{"compound": "Rb₅NaH₆", "space_group": "P-62m", "method": "r2SCAN", "crystal density [g/cm^3]": 2.595, "mean nearest-neighbor separation [Å]": 2.789, "unit cell dimension a [Å]": 6.940, "unit-cell edge length c [Å]": 6.999, "mean separation ⟨d⟩ between sodium and its 6 closest neighbors [Å]": 2.711, "mean separation ⟨d⟩ between rubidium and its 6 closest neighbors [Å]": 2.944}
{"compound": "Mg₂LuAg", "space_group": "F-43m", "system": "with the lattice vectors of Mg₂LaAg", "method": "HSE06", "density of electronic states g(E) within roughly 0.2 eV on either side of the Fermi level [states/eV per atom]": 0.574, "Fermi-surface average of vF [10⁵ m/s]": 6.719}